Calculated properties

## clean alpha-Al2O3 (1-102), etch step CH3Cl(g) → CH3 (on 1 O) + Cl (on 1 Al) (CH3Cl breaking its C-Cl bond), in-plane cell area of 1.22 nm²
r2SCAN+rVV10 results
remark: charges from the smooth valence density
overall Bader (AIM) charge on the atoms of gas-phase origin at the TS geometry: -0.19 e
total Bader charge Q of the gas-derived atoms in the adsorbed-product structure: -0.26 e